ScZrRuFe in F-43m, (110) surface, 6.7 Å film; HSE03 (remark: doubtful: it includes the strain energy of another functional's geometry); surface energy: 1.5 J/m2
Zr3RhGa5 in P-62m, (10-10) surface, 11.4 Å film; DFT-r2SCAN; surface energy: 1.5 J/m2
Pd2Ga2Al, slab model of the (10-10) surface, thickness ≈ 11 Å, indices referred to the ordered cell, Zn substituted for the outermost Ga; DFT-HSE06; work function: 4.3 eV
double perovskite strontium aluminum tantalate in #225, Cd_Ta, 1 of 4 replaced; MACE-MPA-0 (machine-learned potential) (remark: doubtful); substitution energy: 12.2 eV